Relaxed structures from a DFT study of the etch step (*Ge)(*Si)Ge(OH)2 + H2O(g) → (*Ge)Ge(OH)3 + *SiH (H2O breaking the Ge-Si back bond; once the site has reacted with 1 H2O) on Si0.5Ge0.5(100)-(2×1), with one H on each dimer atom

They can include metastable forms, forms that only their symmetry keeps from distorting, and reference structures, such as a clean host or a free molecule. Many lattices were held, and may come from another functional. Learned potentials proposed many of the starting structures, and made any amorphous part.

A slab (28 Ge, 28 H, 3 O and 28 Si atoms), relaxed in r2SCAN+rVV10 with the first 32 atoms held:
87
Lattice="11.0667 0 0 0 11.0667 0 0 0 27.5" pbc="T T F"
H 3.598 0.842 6.015
H 9.121 0.841 6.005
H 4.704 1.916 6.021
H 10.257 1.954 6.036
H 0.807 3.582 6.037
H 6.372 3.599 6.017
H 1.93 4.685 6.029
H 7.483 4.721 6.046
H 9.133 6.326 6.044
H 3.584 6.371 6
H 4.724 7.489 6.036
H 10.237 7.505 6.044
H 0.831 9.102 6.049
H 6.342 9.119 6.042
H 1.928 10.234 6.017
H 7.467 10.225 6.018
Ge 2.767 0 6.959
Ge 8.3 0 6.959
Si 0 2.767 6.959
Ge 5.533 2.767 6.959
Ge 2.767 5.533 6.959
Si 8.3 5.533 6.959
Si 0 8.3 6.959
Si 5.533 8.3 6.959
Si 1.383 1.383 8.343
Ge 6.917 1.383 8.343
Si 4.15 4.15 8.343
Ge 9.683 4.15 8.343
Si 1.383 6.917 8.343
Si 6.917 6.917 8.343
Ge 4.15 9.683 8.343
Ge 9.683 9.683 8.343
Si 2.729 2.794 9.672
Si 0.05 5.528 9.706
Ge 5.532 5.534 9.727
Ge 2.757 8.275 9.748
Si 8.276 8.292 9.683
Si 5.531 11.054 9.719
Ge 11.061 0.049 9.765
Ge 8.33 2.745 9.791
Ge 4.093 1.37 11.031
Ge 9.687 6.921 11.032
Si 1.373 4.128 11.098
Si 6.933 4.167 11.072
Si 1.398 9.704 11.059
Ge 6.905 9.655 11.123
Si 9.712 1.403 11.237
Ge 4.159 6.915 11.238
Ge 5.525 2.779 12.383
Si 8.282 5.548 12.372
Ge 0.021 8.368 12.431
Si 2.727 11.022 12.417
Si 0.049 2.795 12.548
Ge 2.722 5.455 12.611
Si 5.577 8.305 12.62
Ge 8.299 11.045 12.599
Si 1.43 1.331 13.827
Si 4.146 9.772 13.825
Ge 6.831 1.432 13.932
Ge 9.635 4.229 13.853
Si 6.983 6.824 13.861
Ge 1.269 6.923 13.944
Si 9.721 9.632 13.919
Ge 4.231 4.079 13.983
Si 10.953 0.138 15.145
Si 4.999 0.459 15.124
Ge 8.781 7.782 15.142
Ge 3.25 2.177 15.169
Ge 7.774 3.321 15.151
Si 6.066 5.078 15.152
Si 10.5 6.035 15.17
Ge 2.914 8.218 15.183
H 9.99 1.125 15.715
O 4.082 6.974 15.714
H 0.548 10.606 16.343
H 5.353 0.04 16.514
H 4.551 7.312 16.511
H 2.821 2.496 16.618
H 8.204 2.957 16.592
H 5.867 5.385 16.591
H 10.841 5.642 16.566
H 8.35 8.156 16.58
O 2.471 8.881 16.809
H 1.819 9.593 16.762
H 4.075 8.752 17.85
H 5.592 9.02 17.868
O 4.941 8.317 17.953

A slab (28 Ge, 28 H, 3 O and 28 Si atoms), relaxed in r2SCAN+rVV10 with the first 32 atoms held:
87
Lattice="11.0667 0 0 0 11.0667 0 0 0 27.5" pbc="T T F"
H 3.598 0.842 6.015
H 9.121 0.841 6.005
H 4.704 1.916 6.021
H 10.257 1.954 6.036
H 0.807 3.582 6.037
H 6.372 3.599 6.017
H 1.93 4.685 6.029
H 7.483 4.721 6.046
H 9.133 6.326 6.044
H 3.584 6.371 6
H 4.724 7.489 6.036
H 10.237 7.505 6.044
H 0.831 9.102 6.049
H 6.342 9.119 6.042
H 1.928 10.234 6.017
H 7.467 10.225 6.018
Ge 2.767 0 6.959
Ge 8.3 0 6.959
Si 0 2.767 6.959
Ge 5.533 2.767 6.959
Ge 2.767 5.533 6.959
Si 8.3 5.533 6.959
Si 0 8.3 6.959
Si 5.533 8.3 6.959
Si 1.383 1.383 8.343
Ge 6.917 1.383 8.343
Si 4.15 4.15 8.343
Ge 9.683 4.15 8.343
Si 1.383 6.917 8.343
Si 6.917 6.917 8.343
Ge 4.15 9.683 8.343
Ge 9.683 9.683 8.343
Si 2.725 2.804 9.653
Si 0.049 5.531 9.709
Ge 5.527 5.535 9.724
Ge 2.754 8.275 9.749
Si 8.285 8.288 9.706
Si 5.542 11.047 9.717
Ge 11.056 0.042 9.765
Ge 8.329 2.742 9.79
Ge 4.114 1.405 10.983
Si 1.359 4.113 11.088
Si 6.936 4.174 11.063
Ge 9.726 6.933 11.072
Si 1.414 9.719 11.063
Si 9.699 1.387 11.234
Ge 4.147 6.905 11.237
Ge 6.887 9.636 11.15
Si 2.753 0.023 12.354
Ge 5.536 2.781 12.374
Si 8.27 5.558 12.365
Si 0.028 2.783 12.539
Ge 0.08 8.392 12.497
Ge 2.723 5.418 12.592
Si 5.527 8.294 12.647
Ge 8.302 11.027 12.616
Si 1.433 1.338 13.799
Ge 9.576 4.183 13.828
Si 4.088 9.806 13.786
Ge 6.789 1.389 13.93
Si 6.964 6.824 13.86
Ge 4.219 4.056 13.978
Ge 1.277 6.824 13.975
Si 9.732 9.63 13.958
H 2.987 9.117 14.511
Si 4.953 0.435 15.136
Ge 7.75 3.261 15.146
Si 6.075 5.041 15.125
Si 10.439 5.969 15.133
Ge 8.77 7.761 15.143
Si 0.031 0.035 15.165
Ge 3.233 2.174 15.172
O 4.339 7.627 15.878
H 10.264 0.944 16.004
Ge 2.606 7.179 15.989
H 0.911 10.358 16.116
H 5.325 0.005 16.513
H 10.779 5.577 16.533
H 2.794 2.505 16.612
H 8.19 2.936 16.592
H 5.816 5.384 16.552
H 4.797 7.192 16.61
H 8.352 8.114 16.587
O 2.776 5.554 16.72
H 1.473 8.937 17.013
H 2.004 5.334 17.255
O 1.823 8.085 17.307

A slab (28 Ge, 28 H, 3 O and 28 Si atoms), relaxed in r2SCAN+rVV10 with the first 32 atoms held:
87
Lattice="11.0667 0 0 0 11.0667 0 0 0 27.5" pbc="T T F"
H 3.598 0.842 6.015
H 9.121 0.841 6.005
H 4.704 1.916 6.021
H 10.257 1.954 6.036
H 0.807 3.582 6.037
H 6.372 3.599 6.017
H 1.93 4.685 6.029
H 7.483 4.721 6.046
H 9.133 6.326 6.044
H 3.584 6.371 6
H 4.724 7.489 6.036
H 10.237 7.505 6.044
H 0.831 9.102 6.049
H 6.342 9.119 6.042
H 1.928 10.234 6.017
H 7.467 10.225 6.018
Ge 2.767 0 6.959
Ge 8.3 0 6.959
Si 0 2.767 6.959
Ge 5.533 2.767 6.959
Ge 2.767 5.533 6.959
Si 8.3 5.533 6.959
Si 0 8.3 6.959
Si 5.533 8.3 6.959
Si 1.383 1.383 8.343
Ge 6.917 1.383 8.343
Si 4.15 4.15 8.343
Ge 9.683 4.15 8.343
Si 1.383 6.917 8.343
Si 6.917 6.917 8.343
Ge 4.15 9.683 8.343
Ge 9.683 9.683 8.343
Si 2.729 2.793 9.671
Si 0.049 5.529 9.706
Ge 5.532 5.534 9.727
Ge 2.757 8.276 9.748
Si 8.275 8.292 9.685
Si 5.531 11.053 9.72
Ge 11.06 0.05 9.765
Ge 8.329 2.745 9.791
Ge 4.093 1.37 11.03
Ge 9.686 6.922 11.033
Si 1.373 4.127 11.095
Si 6.933 4.167 11.072
Si 1.396 9.704 11.058
Ge 6.905 9.655 11.127
Si 9.711 1.403 11.236
Ge 4.161 6.916 11.238
Ge 5.526 2.778 12.382
Si 8.28 5.549 12.373
Ge 0.021 8.369 12.431
Si 2.725 11.023 12.416
Si 0.049 2.796 12.546
Ge 2.724 5.452 12.605
Si 5.576 8.305 12.625
Ge 8.301 11.045 12.602
Si 1.429 1.333 13.825
Si 4.147 9.78 13.825
Ge 6.827 1.429 13.933
Ge 9.635 4.229 13.851
Si 6.984 6.826 13.866
Ge 1.273 6.92 13.934
Si 9.721 9.628 13.922
Ge 4.229 4.077 13.981
Si 10.944 0.149 15.14
Si 5 0.457 15.137
Ge 7.774 3.319 15.148
Ge 8.783 7.781 15.149
Ge 3.25 2.176 15.168
Si 6.066 5.077 15.15
Si 10.504 6.035 15.166
Ge 2.91 8.223 15.172
H 9.977 1.144 15.686
O 4.085 7 15.739
H 0.529 10.642 16.357
H 5.349 0.028 16.522
H 2.818 2.504 16.616
H 8.205 2.956 16.59
H 5.859 5.375 16.591
H 10.851 5.637 16.56
H 4.449 7.28 16.609
H 8.355 8.155 16.585
H 1.773 9.603 16.721
O 2.403 8.873 16.788
H 3.802 8.593 17.976
O 4.665 8.181 18.172
H 4.521 7.645 18.957

A slab (28 Ge, 28 H, 3 O and 28 Si atoms), relaxed in r2SCAN+rVV10 with the first 32 atoms held:
87
Lattice="11.0667 0 0 0 11.0667 0 0 0 27.5" pbc="T T F"
H 3.598 0.842 6.015
H 9.121 0.841 6.005
H 4.704 1.916 6.021
H 10.257 1.954 6.036
H 0.807 3.582 6.037
H 6.372 3.599 6.017
H 1.93 4.685 6.029
H 7.483 4.721 6.046
H 9.133 6.326 6.044
H 3.584 6.371 6
H 4.724 7.489 6.036
H 10.237 7.505 6.044
H 0.831 9.102 6.049
H 6.342 9.119 6.042
H 1.928 10.234 6.017
H 7.467 10.225 6.018
Ge 2.767 0 6.959
Ge 8.3 0 6.959
Si 0 2.767 6.959
Ge 5.533 2.767 6.959
Ge 2.767 5.533 6.959
Si 8.3 5.533 6.959
Si 0 8.3 6.959
Si 5.533 8.3 6.959
Si 1.383 1.383 8.343
Ge 6.917 1.383 8.343
Si 4.15 4.15 8.343
Ge 9.683 4.15 8.343
Si 1.383 6.917 8.343
Si 6.917 6.917 8.343
Ge 4.15 9.683 8.343
Ge 9.683 9.683 8.343
Si 2.73 2.789 9.671
Si 0.047 5.531 9.706
Ge 5.533 5.535 9.724
Ge 2.756 8.277 9.749
Si 8.274 8.292 9.685
Si 5.53 11.052 9.721
Ge 11.063 0.049 9.767
Ge 8.332 2.742 9.791
Ge 4.086 1.361 11.035
Ge 9.686 6.927 11.035
Si 1.368 4.121 11.089
Si 6.936 4.169 11.067
Si 1.399 9.704 11.066
Ge 6.906 9.656 11.129
Si 9.713 1.401 11.239
Ge 4.165 6.919 11.234
Ge 5.531 2.774 12.369
Si 8.281 5.55 12.371
Ge 0.015 8.376 12.439
Si 2.721 11.02 12.438
Si 0.055 2.79 12.549
Ge 2.725 5.449 12.583
Si 5.577 8.304 12.627
Ge 8.312 11.032 12.603
Si 1.414 1.322 13.848
Ge 9.638 4.23 13.848
Si 4.148 9.764 13.845
Ge 6.831 1.425 13.918
Si 6.993 6.834 13.864
Ge 1.274 6.902 13.913
Ge 4.229 4.074 13.959
Si 9.741 9.645 13.951
Si 5 0.47 15.126
Ge 7.779 3.307 15.142
Si 6.082 5.064 15.123
Si 10.882 0.22 15.186
Ge 3.246 2.182 15.163
Si 10.508 6.034 15.163
Ge 8.794 7.786 15.15
Ge 2.811 8.283 15.173
H 9.844 1.266 15.43
O 4.098 7.256 15.977
H 3.703 6.488 16.41
H 5.38 0.076 16.514
O 1.919 8.999 16.535
H 0.333 10.861 16.503
H 2.843 2.528 16.615
H 8.185 2.963 16.594
H 5.814 5.385 16.552
H 10.864 5.633 16.553
H 8.362 8.138 16.591
H 2.563 9.241 17.231
H 4.485 8.369 17.507
O 4.194 9.02 18.172
H 4.911 9.656 18.243

A slab (28 Ge, 28 H, 3 O and 28 Si atoms), relaxed in r2SCAN+rVV10 with the first 32 atoms held:
87
Lattice="11.0667 0 0 0 11.0667 0 0 0 27.5" pbc="T T F"
H 3.598 0.842 6.015
H 9.121 0.841 6.005
H 4.704 1.916 6.021
H 10.257 1.954 6.036
H 0.807 3.582 6.037
H 6.372 3.599 6.017
H 1.93 4.685 6.029
H 7.483 4.721 6.046
H 9.133 6.326 6.044
H 3.584 6.371 6
H 4.724 7.489 6.036
H 10.237 7.505 6.044
H 0.831 9.102 6.049
H 6.342 9.119 6.042
H 1.928 10.234 6.017
H 7.467 10.225 6.018
Ge 2.767 0 6.959
Ge 8.3 0 6.959
Si 0 2.767 6.959
Ge 5.533 2.767 6.959
Ge 2.767 5.533 6.959
Si 8.3 5.533 6.959
Si 0 8.3 6.959
Si 5.533 8.3 6.959
Si 1.383 1.383 8.343
Ge 6.917 1.383 8.343
Si 4.15 4.15 8.343
Ge 9.683 4.15 8.343
Si 1.383 6.917 8.343
Si 6.917 6.917 8.343
Ge 4.15 9.683 8.343
Ge 9.683 9.683 8.343
Si 2.732 2.788 9.673
Si 0.048 5.53 9.704
Ge 5.533 5.536 9.726
Ge 2.758 8.278 9.748
Si 8.271 8.292 9.684
Si 5.532 11.05 9.722
Ge 11.063 0.049 9.766
Ge 8.329 2.745 9.79
Ge 4.091 1.357 11.038
Ge 9.679 6.919 11.028
Si 1.374 4.128 11.089
Si 6.934 4.17 11.07
Si 1.402 9.705 11.062
Ge 6.904 9.654 11.133
Si 9.708 1.399 11.234
Ge 4.169 6.925 11.237
Ge 5.529 2.775 12.371
Si 8.278 5.55 12.377
Ge 0.006 8.376 12.416
Si 2.733 11.005 12.44
Si 0.048 2.793 12.535
Ge 2.728 5.464 12.587
Si 5.582 8.303 12.644
Ge 8.301 11.041 12.607
Si 1.424 1.336 13.819
Ge 9.639 4.223 13.844
Ge 6.821 1.427 13.929
Si 7.005 6.835 13.886
Ge 1.257 6.92 13.901
Si 9.724 9.626 13.93
Si 4.161 9.768 13.875
Ge 4.234 4.089 13.955
Si 10.931 0.168 15.138
Ge 3.238 2.203 15.146
Ge 7.786 3.304 15.144
Si 6.085 5.059 15.136
Si 4.986 0.492 15.152
Si 10.512 6.027 15.15
Ge 8.808 7.779 15.174
Ge 2.833 8.252 15.182
H 9.945 1.17 15.637
O 4.015 7.017 15.805
H 0.499 10.699 16.378
H 10.892 5.622 16.534
H 3.598 6.506 16.512
H 5.325 0.18 16.564
H 2.809 2.546 16.592
H 8.205 2.952 16.59
H 5.835 5.36 16.571
H 5.319 7.976 16.602
H 8.433 8.133 16.619
O 2.309 8.835 16.793
H 1.578 9.465 16.752
O 5.95 8.645 16.927
H 5.416 9.193 17.512

A slab (28 Ge, 28 H, 3 O and 28 Si atoms), relaxed in r2SCAN+rVV10 with the first 32 atoms held:
87
Lattice="11.0667 0 0 0 11.0667 0 0 0 27.5" pbc="T T F"
H 3.598 0.842 6.015
H 9.121 0.841 6.005
H 4.704 1.916 6.021
H 10.257 1.954 6.036
H 0.807 3.582 6.037
H 6.372 3.599 6.017
H 1.93 4.685 6.029
H 7.483 4.721 6.046
H 9.133 6.326 6.044
H 3.584 6.371 6
H 4.724 7.489 6.036
H 10.237 7.505 6.044
H 0.831 9.102 6.049
H 6.342 9.119 6.042
H 1.928 10.234 6.017
H 7.467 10.225 6.018
Ge 2.767 0 6.959
Ge 8.3 0 6.959
Si 0 2.767 6.959
Ge 5.533 2.767 6.959
Ge 2.767 5.533 6.959
Si 8.3 5.533 6.959
Si 0 8.3 6.959
Si 5.533 8.3 6.959
Si 1.383 1.383 8.343
Ge 6.917 1.383 8.343
Si 4.15 4.15 8.343
Ge 9.683 4.15 8.343
Si 1.383 6.917 8.343
Si 6.917 6.917 8.343
Ge 4.15 9.683 8.343
Ge 9.683 9.683 8.343
Si 2.729 2.79 9.67
Si 0.046 5.532 9.706
Ge 5.533 5.535 9.724
Ge 2.756 8.278 9.749
Si 8.273 8.293 9.684
Si 5.529 11.052 9.721
Ge 11.062 0.049 9.767
Ge 8.332 2.743 9.791
Ge 4.086 1.362 11.034
Ge 9.685 6.928 11.035
Si 1.368 4.122 11.088
Si 6.936 4.17 11.067
Si 1.398 9.705 11.066
Ge 6.904 9.656 11.128
Si 9.713 1.401 11.238
Ge 4.164 6.919 11.234
Ge 5.531 2.775 12.368
Si 8.28 5.551 12.372
Ge 0.015 8.378 12.438
Si 2.721 11.021 12.437
Si 0.055 2.792 12.548
Ge 2.723 5.45 12.585
Si 5.575 8.305 12.628
Ge 8.312 11.032 12.6
Si 1.414 1.324 13.848
Ge 9.639 4.232 13.848
Si 4.146 9.765 13.844
Ge 6.832 1.424 13.915
Si 6.992 6.835 13.866
Ge 1.275 6.906 13.914
Si 9.74 9.648 13.949
Ge 4.229 4.074 13.959
Si 5.002 0.472 15.121
Ge 7.78 3.307 15.14
Si 6.081 5.064 15.123
Si 10.881 0.222 15.185
Ge 3.247 2.181 15.161
Si 10.507 6.037 15.162
Ge 8.793 7.79 15.15
Ge 2.81 8.286 15.176
H 9.841 1.267 15.431
O 4.102 7.269 15.984
H 3.71 6.507 16.43
H 5.385 0.083 16.51
O 1.91 8.996 16.536
H 0.333 10.862 16.501
H 2.848 2.521 16.616
H 8.186 2.961 16.592
H 5.81 5.384 16.552
H 10.865 5.635 16.552
H 8.368 8.141 16.593
H 2.553 9.254 17.228
H 4.49 8.409 17.499
O 4.197 9.063 18.159
H 4.897 9.722 18.198

A slab (28 Ge, 28 H, 3 O and 28 Si atoms), relaxed in r2SCAN+rVV10 with the first 32 atoms held:
87
Lattice="11.0667 0 0 0 11.0667 0 0 0 27.5" pbc="T T F"
H 3.598 0.842 6.015
H 9.121 0.841 6.005
H 4.704 1.916 6.021
H 10.257 1.954 6.036
H 0.807 3.582 6.037
H 6.372 3.599 6.017
H 1.93 4.685 6.029
H 7.483 4.721 6.046
H 9.133 6.326 6.044
H 3.584 6.371 6
H 4.724 7.489 6.036
H 10.237 7.505 6.044
H 0.831 9.102 6.049
H 6.342 9.119 6.042
H 1.928 10.234 6.017
H 7.467 10.225 6.018
Ge 2.767 0 6.959
Ge 8.3 0 6.959
Si 0 2.767 6.959
Ge 5.533 2.767 6.959
Ge 2.767 5.533 6.959
Si 8.3 5.533 6.959
Si 0 8.3 6.959
Si 5.533 8.3 6.959
Si 1.383 1.383 8.343
Ge 6.917 1.383 8.343
Si 4.15 4.15 8.343
Ge 9.683 4.15 8.343
Si 1.383 6.917 8.343
Si 6.917 6.917 8.343
Ge 4.15 9.683 8.343
Ge 9.683 9.683 8.343
Si 2.723 2.807 9.655
Si 0.047 5.534 9.711
Ge 5.526 5.534 9.722
Ge 2.754 8.276 9.747
Si 8.288 8.286 9.708
Si 5.542 11.047 9.716
Ge 11.056 0.042 9.765
Ge 8.331 2.742 9.789
Ge 4.113 1.404 10.982
Si 1.357 4.116 11.091
Si 6.939 4.177 11.06
Ge 9.728 6.936 11.081
Ge 6.898 9.644 11.148
Si 1.41 9.716 11.063
Si 9.703 1.39 11.234
Ge 4.148 6.907 11.234
Si 2.737 0.033 12.351
Ge 5.543 2.777 12.367
Si 8.267 5.56 12.37
Si 0.028 2.785 12.545
Ge 0.085 8.395 12.51
Ge 2.723 5.424 12.594
Si 5.538 8.293 12.636
Ge 8.318 11.024 12.619
Si 1.421 1.335 13.811
Ge 9.577 4.189 13.832
Si 4.095 9.815 13.752
Ge 6.805 1.395 13.926
Si 6.97 6.834 13.872
Ge 4.228 4.057 13.963
Ge 1.28 6.823 13.987
Si 9.747 9.642 13.973
H 3.041 9.101 14.524
Si 4.957 0.446 15.109
Si 6.072 5.05 15.13
Si 10.441 5.968 15.145
Si 0.043 0.033 15.204
Ge 3.233 2.18 15.162
Ge 7.75 3.269 15.153
Ge 8.783 7.769 15.15
H 10.245 0.977 15.972
Ge 2.545 7.159 16.049
O 4.272 7.618 16.228
H 0.894 10.352 16.166
H 4.365 8.567 16.378
H 5.77 5.392 16.549
H 10.778 5.571 16.54
H 5.315 11.052 16.486
H 2.819 2.511 16.61
H 8.188 2.936 16.597
H 8.357 8.117 16.593
O 2.622 5.503 16.724
H 3.524 5.338 17.029
O 1.591 8.158 17.181
H 1.62 7.764 18.062

A slab (28 Ge, 28 H, 3 O and 28 Si atoms), relaxed in r2SCAN+rVV10 with the first 32 atoms held:
87
Lattice="11.0667 0 0 0 11.0667 0 0 0 27.5" pbc="T T F"
H 3.598 0.842 6.015
H 9.121 0.841 6.006
H 4.704 1.916 6.021
H 10.257 1.954 6.036
H 0.807 3.582 6.037
H 6.372 3.599 6.017
H 1.93 4.685 6.029
H 7.483 4.721 6.046
H 9.133 6.326 6.044
H 3.584 6.371 6
H 4.724 7.488 6.036
H 10.237 7.505 6.044
H 0.831 9.102 6.049
H 6.342 9.119 6.042
H 1.928 10.234 6.017
H 7.467 10.225 6.018
Ge 2.767 0 6.959
Ge 8.3 0 6.959
Si 0 2.767 6.959
Ge 5.533 2.767 6.959
Ge 2.767 5.533 6.959
Si 8.3 5.533 6.959
Si 0 8.3 6.959
Si 5.533 8.3 6.959
Si 1.383 1.383 8.343
Ge 6.917 1.383 8.343
Si 4.15 4.15 8.343
Ge 9.683 4.15 8.343
Si 1.383 6.917 8.343
Si 6.917 6.917 8.343
Ge 4.15 9.683 8.343
Ge 9.683 9.683 8.343
Si 2.725 2.804 9.655
Si 0.048 5.534 9.71
Ge 5.527 5.535 9.723
Ge 2.753 8.276 9.749
Si 8.285 8.288 9.709
Si 5.542 11.047 9.717
Ge 11.057 0.042 9.767
Ge 8.331 2.741 9.79
Ge 4.113 1.402 10.987
Si 1.358 4.115 11.087
Si 6.939 4.176 11.059
Ge 9.73 6.939 11.077
Si 1.418 9.722 11.066
Si 9.702 1.389 11.235
Ge 4.15 6.909 11.235
Ge 6.893 9.643 11.151
Si 2.753 0.022 12.364
Ge 5.54 2.781 12.369
Si 8.273 5.559 12.364
Si 0.034 2.781 12.541
Ge 0.081 8.403 12.504
Ge 2.725 5.421 12.588
Si 5.531 8.298 12.647
Ge 8.311 11.027 12.62
Si 1.428 1.332 13.808
Ge 9.58 4.183 13.827
Si 4.095 9.807 13.794
Ge 6.793 1.392 13.928
Si 6.974 6.832 13.86
Ge 4.223 4.058 13.97
Ge 1.28 6.828 13.971
Si 9.746 9.647 13.972
H 3.006 9.118 14.537
Si 4.96 0.441 15.137
Ge 7.755 3.261 15.149
Si 6.083 5.041 15.112
Si 10.44 5.973 15.127
Ge 8.779 7.773 15.146
Si 0.018 0.064 15.201
Ge 3.235 2.177 15.166
H 10.192 1.032 15.905
Ge 2.595 7.205 15.986
O 4.312 7.71 16.047
H 0.834 10.416 16.216
H 5.332 0.018 16.517
H 5.799 5.4 16.535
H 10.791 5.573 16.525
H 4.796 7.033 16.542
H 2.801 2.524 16.607
H 8.189 2.943 16.598
H 8.356 8.106 16.593
O 2.799 5.593 16.759
H 1.95 5.199 16.99
O 1.663 8.245 17.096
H 2.171 8.437 17.893
